| formula | space group | case | theory | result |
|---|---|---|---|---|
| Zn2SiS4 | I-42m | - | AMSET without the carriers' screening of phonons (r2SCAN's bands fitted to HSE06's, with spin-orbit coupling) | μp at 600 K from AMSET 4 cm² V⁻¹ s⁻¹; maximum p-type power factor at 600 K from AMSET 6.2 μW/(cm K²); S (AMSET, p = 10¹⁹ cm⁻³, T = 600 K) 483 uV/K; maximum p-type thermoelectric figure of merit at 600 K (assumed κL) 0.29; hole mobility μh at 600 K along the second-highest-mobility axis (AMSET) 3 cm² V⁻¹ s⁻¹; 1/τ_POP (holes, pure crystal, 600 K) 303.1 per ps |
| ilmenite sodium bismuthate | #148 | - | AMSET without the carriers' screening of phonons (r2SCAN's bands fitted to HSE06's, with spin-orbit coupling) | μp at 600 K from AMSET 0.0 cm² V⁻¹ s⁻¹; maximum p-type power factor at 600 K from AMSET 1.3 μW/(cm K²); S (AMSET, p = 10¹⁹ cm⁻³, T = 600 K) 703 uV/K; maximum p-type thermoelectric figure of merit at 600 K (assumed κL) 0.08; hole mobility μh at 600 K along the second-highest-mobility axis (AMSET) 0.0 cm² V⁻¹ s⁻¹; 1/τ_POP (holes, pure crystal, 600 K) 534.1 per ps |
| AlCuGeSe4 | #82 | - | AMSET without the carriers' screening of phonons (r2SCAN's bands fitted to HSE06's, with spin-orbit coupling) | μp at 600 K from AMSET 19 cm² V⁻¹ s⁻¹; maximum p-type power factor at 600 K from AMSET 23.6 μW/(cm K²); S (AMSET, p = 10¹⁹ cm⁻³, T = 600 K) 477 uV/K; maximum p-type thermoelectric figure of merit at 600 K (assumed κL) 0.84; hole mobility μh at 600 K along the second-highest-mobility axis (AMSET) 20 cm² V⁻¹ s⁻¹; 1/τ_POP (holes, pure crystal, 600 K) 87.1 per ps |
| Al2SeTe2 | #9 | - | AMSET without the carriers' screening of phonons (r2SCAN's bands fitted to HSE06's, with spin-orbit coupling) | μp at 600 K from AMSET 13 cm² V⁻¹ s⁻¹; maximum p-type power factor at 600 K from AMSET 6.4 μW/(cm K²); S (AMSET, p = 10¹⁹ cm⁻³, T = 600 K) 386 uV/K; maximum p-type thermoelectric figure of merit at 600 K (assumed κL) 0.31; hole mobility μh at 600 K along the second-highest-mobility axis (AMSET) 14 cm² V⁻¹ s⁻¹; 1/τ_POP (holes, pure crystal, 600 K) 141.2 per ps |
| ordered Mg0.25Zn0.75Se | #121 | - | AMSET without the carriers' screening of phonons (r2SCAN's bands fitted to HSE06's, with spin-orbit coupling) | μp at 600 K from AMSET 12 cm² V⁻¹ s⁻¹; maximum p-type power factor at 600 K from AMSET 9.9 μW/(cm K²); S (AMSET, p = 10¹⁹ cm⁻³, T = 600 K) 420 uV/K; maximum p-type thermoelectric figure of merit at 600 K (assumed κL) 0.41; hole mobility μh at 600 K along the second-highest-mobility axis (AMSET) 12 cm² V⁻¹ s⁻¹; 1/τ_POP (holes, pure crystal, 600 K) 164.4 per ps |
| Ga2SSi | #122 | temperature: 600, carriers: holes, doping: 19 | AMSET, without screening, in r2SCAN with spin-orbit coupling | μp at 600 K from AMSET 22 cm² V⁻¹ s⁻¹; S (AMSET, p = 10¹⁹ cm⁻³, T = 600 K) 535 uV/K; maximum p-type power factor at 600 K from AMSET 51.0 μW/(cm K²) |
| CuPt-ordered Ga0.5Al0.5As | #160 | - | AMSET without the carriers' screening of phonons (r2SCAN's bands fitted to HSE06's, with spin-orbit coupling) | μp at 600 K from AMSET 87 cm² V⁻¹ s⁻¹; maximum p-type power factor at 600 K from AMSET 31.2 μW/(cm K²); S (AMSET, p = 10¹⁹ cm⁻³, T = 600 K) 375 uV/K; maximum p-type thermoelectric figure of merit at 600 K (assumed κL) 0.97; hole mobility μh at 600 K along the second-highest-mobility axis (AMSET) 94 cm² V⁻¹ s⁻¹; 1/τ_POP (holes, pure crystal, 600 K) 34.9 per ps |
| RhSSn | #14 | - | AMSET without the carriers' screening of phonons (r2SCAN's bands fitted to HSE06's, with spin-orbit coupling) | μp at 600 K from AMSET 105 cm² V⁻¹ s⁻¹; maximum p-type power factor at 600 K from AMSET 56.6 μW/(cm K²); S (AMSET, p = 10¹⁹ cm⁻³, T = 600 K) 383 uV/K; maximum p-type thermoelectric figure of merit at 600 K (assumed κL) 1.51; hole mobility μh at 600 K along the second-highest-mobility axis (AMSET) 106 cm² V⁻¹ s⁻¹; 1/τ_POP (holes, pure crystal, 600 K) 34.0 per ps |
| BeCu2SiTe4 | #121 | - | AMSET without the carriers' screening of phonons (r2SCAN's bands fitted to HSE06's, with spin-orbit coupling) | μp at 600 K from AMSET 219 cm² V⁻¹ s⁻¹; maximum p-type power factor at 600 K from AMSET 31.9 μW/(cm K²); S (AMSET, p = 10¹⁹ cm⁻³, T = 600 K) 311 uV/K; maximum p-type thermoelectric figure of merit at 600 K (assumed κL) 0.93; hole mobility μh at 600 K along the second-highest-mobility axis (AMSET) 224 cm² V⁻¹ s⁻¹; 1/τ_POP (holes, pure crystal, 600 K) 16.8 per ps |
| Hg2MgSe3 | #44 | - | AMSET without the carriers' screening of phonons (r2SCAN's bands fitted to HSE06's, with spin-orbit coupling) | μp at 600 K from AMSET 8 cm² V⁻¹ s⁻¹; maximum p-type power factor at 600 K from AMSET 9.3 μW/(cm K²); S (AMSET, p = 10¹⁹ cm⁻³, T = 600 K) 424 uV/K; maximum p-type thermoelectric figure of merit at 600 K (assumed κL) 0.37; hole mobility μh at 600 K along the second-highest-mobility axis (AMSET) 6 cm² V⁻¹ s⁻¹; 1/τ_POP (holes, pure crystal, 600 K) 275.5 per ps |
| defect chalcopyrite zinc thiogallate | - | - | AMSET without the carriers' screening of phonons (r2SCAN's bands fitted to HSE06's, with spin-orbit coupling) | μp at 600 K from AMSET 7 cm² V⁻¹ s⁻¹; maximum p-type power factor at 600 K from AMSET 15.4 μW/(cm K²); S (AMSET, p = 10¹⁹ cm⁻³, T = 600 K) 511 uV/K; maximum p-type thermoelectric figure of merit at 600 K (assumed κL) 0.61; hole mobility μh at 600 K along the second-highest-mobility axis (AMSET) 7 cm² V⁻¹ s⁻¹; 1/τ_POP (holes, pure crystal, 600 K) 208.8 per ps |
| calcium iodide | #164 | - | AMSET without the carriers' screening of phonons (r2SCAN's bands fitted to HSE06's, with spin-orbit coupling) | μp at 600 K from AMSET 6 cm² V⁻¹ s⁻¹; maximum p-type power factor at 600 K from AMSET 3.1 μW/(cm K²); S (AMSET, p = 10¹⁹ cm⁻³, T = 600 K) 354 uV/K; maximum p-type thermoelectric figure of merit at 600 K (assumed κL) 0.13; hole mobility μh at 600 K along the second-highest-mobility axis (AMSET) 4 cm² V⁻¹ s⁻¹; 1/τ_POP (holes, pure crystal, 600 K) 365.9 per ps |
| GaGePSr2 | #11 | - | AMSET without the carriers' screening of phonons (r2SCAN's bands fitted to HSE06's, with spin-orbit coupling) | μp at 600 K from AMSET 77 cm² V⁻¹ s⁻¹; maximum p-type power factor at 600 K from AMSET 10.5 μW/(cm K²); S (AMSET, p = 10¹⁹ cm⁻³, T = 600 K) 266 uV/K; maximum p-type thermoelectric figure of merit at 600 K (assumed κL) 0.47; hole mobility μh at 600 K along the second-highest-mobility axis (AMSET) 22 cm² V⁻¹ s⁻¹; 1/τ_POP (holes, pure crystal, 600 K) 89.2 per ps |
| anorpiment (arsenic trisulfide) | - | - | AMSET without the carriers' screening of phonons (r2SCAN's bands fitted to HSE06's, with spin-orbit coupling) | μp at 600 K from AMSET 9 cm² V⁻¹ s⁻¹; maximum p-type power factor at 600 K from AMSET 5.0 μW/(cm K²); S (AMSET, p = 10¹⁹ cm⁻³, T = 600 K) 420 uV/K; maximum p-type thermoelectric figure of merit at 600 K (assumed κL) 0.27; hole mobility μh at 600 K along the second-highest-mobility axis (AMSET) 8 cm² V⁻¹ s⁻¹; 1/τ_POP (holes, pure crystal, 600 K) 146.4 per ps |
| AgBa2InO4 | #127 | temperature: 600, bands: hse06, carriers: holes, doping: 19 | AMSET without the carriers' screening of phonons (r2SCAN's bands fitted to HSE06's, with spin-orbit coupling) | μp at 600 K from AMSET 4 cm² V⁻¹ s⁻¹; hole mobility μh at 600 K along the second-highest-mobility axis (AMSET) 6 cm² V⁻¹ s⁻¹; polar optical phonon (POP) fraction of intrinsic hole scattering at 600 K 98 %; 1/τ_POP (holes, pure crystal, 600 K) 555.2 per ps; μh (p = 10¹⁹ cm⁻³, 600 K, AMSET) 4 cm² V⁻¹ s⁻¹; AMSET electrical conductivity at 600 K for a hole concentration of 10¹⁹ cm⁻³ 6 S/cm |
| Al2O7Si2 | #15 | - | AMSET without the carriers' screening of phonons (r2SCAN's bands fitted to HSE06's, with spin-orbit coupling) | μp at 600 K from AMSET 1 cm² V⁻¹ s⁻¹; maximum p-type power factor at 600 K from AMSET 1.6 μW/(cm K²); S (AMSET, p = 10¹⁹ cm⁻³, T = 600 K) 550 uV/K; maximum p-type thermoelectric figure of merit at 600 K (assumed κL) 0.10; hole mobility μh at 600 K along the second-highest-mobility axis (AMSET) 1 cm² V⁻¹ s⁻¹; 1/τ_POP (holes, pure crystal, 600 K) 432.7 per ps |
| Ag2GaBSe4 | I-4 | temperature: 600, bands: hse06, carriers: holes, doping: 19 | AMSET without the carriers' screening of phonons (r2SCAN's bands fitted to HSE06's, with spin-orbit coupling) | μp at 600 K from AMSET 8 cm² V⁻¹ s⁻¹; hole mobility μh at 600 K along the second-highest-mobility axis (AMSET) 9 cm² V⁻¹ s⁻¹; polar optical phonon (POP) fraction of intrinsic hole scattering at 600 K 80 %; 1/τ_POP (holes, pure crystal, 600 K) 165.3 per ps; μh (p = 10¹⁹ cm⁻³, 600 K, AMSET) 7 cm² V⁻¹ s⁻¹; AMSET electrical conductivity at 600 K for a hole concentration of 10¹⁹ cm⁻³ 12 S/cm |
| AgCuSiTe4Zn | #82 | - | AMSET without the carriers' screening of phonons (r2SCAN's bands fitted to HSE06's, with spin-orbit coupling) | μp at 600 K from AMSET 90 cm² V⁻¹ s⁻¹; maximum p-type power factor at 600 K from AMSET 23.6 μW/(cm K²); S (AMSET, p = 10¹⁹ cm⁻³, T = 600 K) 331 uV/K; maximum p-type thermoelectric figure of merit at 600 K (assumed κL) 0.75; hole mobility μh at 600 K along the second-highest-mobility axis (AMSET) 92 cm² V⁻¹ s⁻¹; 1/τ_POP (holes, pure crystal, 600 K) 36.9 per ps |
| Mg2NbN3 | P21/c | temperature: 600, bands: hse06, carriers: holes, doping: 19 | AMSET without the carriers' screening of phonons (r2SCAN's bands fitted to HSE06's, with spin-orbit coupling) | μp at 600 K from AMSET 18 cm² V⁻¹ s⁻¹; hole mobility μh at 600 K along the second-highest-mobility axis (AMSET) 10 cm² V⁻¹ s⁻¹; polar optical phonon (POP) fraction of intrinsic hole scattering at 600 K 99 %; 1/τ_POP (holes, pure crystal, 600 K) 117.1 per ps; μh (p = 10¹⁹ cm⁻³, 600 K, AMSET) 16 cm² V⁻¹ s⁻¹; AMSET electrical conductivity at 600 K for a hole concentration of 10¹⁹ cm⁻³ 25 S/cm |
| RaTa8O14 | Pbam | temperature: 600, bands: hse06, carriers: holes, doping: 19 | AMSET without the carriers' screening of phonons (r2SCAN's bands fitted to HSE06's, without spin-orbit coupling) | μp at 600 K from AMSET 1 cm² V⁻¹ s⁻¹; hole mobility μh at 600 K along the second-highest-mobility axis (AMSET) 1 cm² V⁻¹ s⁻¹; polar optical phonon (POP) fraction of intrinsic hole scattering at 600 K 85 %; 1/τ_POP (holes, pure crystal, 600 K) 223.7 per ps; μh (p = 10¹⁹ cm⁻³, 600 K, AMSET) 1 cm² V⁻¹ s⁻¹; AMSET electrical conductivity at 600 K for a hole concentration of 10¹⁹ cm⁻³ 1 S/cm |
| AgCdCuSiTe4 | #82 | - | AMSET without the carriers' screening of phonons (r2SCAN's bands fitted to HSE06's, with spin-orbit coupling) | μp at 600 K from AMSET 62 cm² V⁻¹ s⁻¹; maximum p-type power factor at 600 K from AMSET 19.9 μW/(cm K²); S (AMSET, p = 10¹⁹ cm⁻³, T = 600 K) 354 uV/K; maximum p-type thermoelectric figure of merit at 600 K (assumed κL) 0.74; hole mobility μh at 600 K along the second-highest-mobility axis (AMSET) 58 cm² V⁻¹ s⁻¹; 1/τ_POP (holes, pure crystal, 600 K) 51.7 per ps |
| CdAlSbSe | Pmn21 | temperature: 600, bands: hse06, carriers: holes, doping: 19 | AMSET without the carriers' screening of phonons (r2SCAN's bands fitted to HSE06's, with spin-orbit coupling) | μp at 600 K from AMSET 47 cm² V⁻¹ s⁻¹; hole mobility μh at 600 K along the second-highest-mobility axis (AMSET) 26 cm² V⁻¹ s⁻¹; polar optical phonon (POP) fraction of intrinsic hole scattering at 600 K 92 %; 1/τ_POP (holes, pure crystal, 600 K) 94.4 per ps; μh (p = 10¹⁹ cm⁻³, 600 K, AMSET) 37 cm² V⁻¹ s⁻¹; AMSET electrical conductivity at 600 K for a hole concentration of 10¹⁹ cm⁻³ 59 S/cm |
| Sr3P2 | I-42d | - | AMSET without the carriers' screening of phonons (r2SCAN's bands fitted to HSE06's, with spin-orbit coupling) | μp at 600 K from AMSET 5 cm² V⁻¹ s⁻¹; maximum p-type power factor at 600 K from AMSET 3.4 μW/(cm K²); S (AMSET, p = 10¹⁹ cm⁻³, T = 600 K) 409 uV/K; maximum p-type thermoelectric figure of merit at 600 K (assumed κL) 0.19; hole mobility μh at 600 K along the second-highest-mobility axis (AMSET) 7 cm² V⁻¹ s⁻¹; 1/τ_POP (holes, pure crystal, 600 K) 276.4 per ps |
| hexagonal antiperovskite Ba3BiN | - | - | AMSET without the carriers' screening of phonons (r2SCAN's bands fitted to HSE06's, with spin-orbit coupling) | μp at 600 K from AMSET 27 cm² V⁻¹ s⁻¹; maximum p-type power factor at 600 K from AMSET 4.5 μW/(cm K²); S (AMSET, p = 10¹⁹ cm⁻³, T = 600 K) 274 uV/K; maximum p-type thermoelectric figure of merit at 600 K (assumed κL) 0.22; hole mobility μh at 600 K along the second-highest-mobility axis (AMSET) 32 cm² V⁻¹ s⁻¹; 1/τ_POP (holes, pure crystal, 600 K) 186.4 per ps |
| Ga4GeSb2Se | I-42m | - | AMSET without the carriers' screening of phonons (r2SCAN's bands fitted to HSE06's, with spin-orbit coupling) | μp at 600 K from AMSET 132 cm² V⁻¹ s⁻¹; maximum p-type power factor at 600 K from AMSET 34.4 μW/(cm K²); S (AMSET, p = 10¹⁹ cm⁻³, T = 600 K) 337 uV/K; maximum p-type thermoelectric figure of merit at 600 K (assumed κL) 1.04; hole mobility μh at 600 K along the second-highest-mobility axis (AMSET) 132 cm² V⁻¹ s⁻¹; 1/τ_POP (holes, pure crystal, 600 K) 26.8 per ps |
| Cu2MgSiSe4 | Pmn21 | - | AMSET without the carriers' screening of phonons (r2SCAN's bands fitted to HSE06's, with spin-orbit coupling) | μp at 600 K from AMSET 16 cm² V⁻¹ s⁻¹; maximum p-type power factor at 600 K from AMSET 9.3 μW/(cm K²); S (AMSET, p = 10¹⁹ cm⁻³, T = 600 K) 397 uV/K; maximum p-type thermoelectric figure of merit at 600 K (assumed κL) 0.36; hole mobility μh at 600 K along the second-highest-mobility axis (AMSET) 9 cm² V⁻¹ s⁻¹; 1/τ_POP (holes, pure crystal, 600 K) 108.3 per ps |
| TaRhSn | F-43m | - | AMSET without the carriers' screening of phonons (r2SCAN's bands fitted to HSE06's, with spin-orbit coupling) | μp at 600 K from AMSET 15 cm² V⁻¹ s⁻¹; maximum p-type power factor at 600 K from AMSET 69.6 μW/(cm K²); S (AMSET, p = 10¹⁹ cm⁻³, T = 600 K) 552 uV/K; maximum p-type thermoelectric figure of merit at 600 K (assumed κL) 1.41; hole mobility μh at 600 K along the second-highest-mobility axis (AMSET) 15 cm² V⁻¹ s⁻¹; 1/τ_POP (holes, pure crystal, 600 K) 72.4 per ps |
| Ga2Mg2S3Te2 | #164 | temperature: 600, bands: hse06, carriers: holes, doping: 19 | AMSET without the carriers' screening of phonons (r2SCAN's bands fitted to HSE06's, without spin-orbit coupling) | μp at 600 K from AMSET 11 cm² V⁻¹ s⁻¹; hole mobility μh at 600 K along the second-highest-mobility axis (AMSET) 16 cm² V⁻¹ s⁻¹; polar optical phonon (POP) fraction of intrinsic hole scattering at 600 K 95 %; 1/τ_POP (holes, pure crystal, 600 K) 211.3 per ps; μh (p = 10¹⁹ cm⁻³, 600 K, AMSET) 10 cm² V⁻¹ s⁻¹; AMSET electrical conductivity at 600 K for a hole concentration of 10¹⁹ cm⁻³ 15 S/cm |
| wurtzite-stannite copper cadmium germanium sulfide | - | - | AMSET without the carriers' screening of phonons (r2SCAN's bands fitted to HSE06's, with spin-orbit coupling) | μp at 600 K from AMSET 12 cm² V⁻¹ s⁻¹; maximum p-type power factor at 600 K from AMSET 14.9 μW/(cm K²); S (AMSET, p = 10¹⁹ cm⁻³, T = 600 K) 458 uV/K; maximum p-type thermoelectric figure of merit at 600 K (assumed κL) 0.57; hole mobility μh at 600 K along the second-highest-mobility axis (AMSET) 10 cm² V⁻¹ s⁻¹; 1/τ_POP (holes, pure crystal, 600 K) 126.6 per ps |
| InLiS4Zn2 | #121 | - | AMSET without the carriers' screening of phonons (r2SCAN's bands fitted to HSE06's, with spin-orbit coupling) | μp at 600 K from AMSET 7 cm² V⁻¹ s⁻¹; maximum p-type power factor at 600 K from AMSET 15.4 μW/(cm K²); S (AMSET, p = 10¹⁹ cm⁻³, T = 600 K) 491 uV/K; maximum p-type thermoelectric figure of merit at 600 K (assumed κL) 0.55; hole mobility μh at 600 K along the second-highest-mobility axis (AMSET) 7 cm² V⁻¹ s⁻¹; 1/τ_POP (holes, pure crystal, 600 K) 229.3 per ps |
| AsS2 | P21 | - | AMSET without the carriers' screening of phonons (r2SCAN's bands fitted to HSE06's, with spin-orbit coupling) | μp at 600 K from AMSET 9 cm² V⁻¹ s⁻¹; maximum p-type power factor at 600 K from AMSET 4.8 μW/(cm K²); S (AMSET, p = 10¹⁹ cm⁻³, T = 600 K) 410 uV/K; maximum p-type thermoelectric figure of merit at 600 K (assumed κL) 0.26; hole mobility μh at 600 K along the second-highest-mobility axis (AMSET) 6 cm² V⁻¹ s⁻¹; 1/τ_POP (holes, pure crystal, 600 K) 164.6 per ps |
| sodium monophosphide | #19 | - | AMSET without the carriers' screening of phonons (r2SCAN's bands fitted to HSE06's, with spin-orbit coupling) | μp at 600 K from AMSET 5 cm² V⁻¹ s⁻¹; maximum p-type power factor at 600 K from AMSET 3.1 μW/(cm K²); S (AMSET, p = 10¹⁹ cm⁻³, T = 600 K) 406 uV/K; maximum p-type thermoelectric figure of merit at 600 K (assumed κL) 0.17; hole mobility μh at 600 K along the second-highest-mobility axis (AMSET) 5 cm² V⁻¹ s⁻¹; 1/τ_POP (holes, pure crystal, 600 K) 366.3 per ps |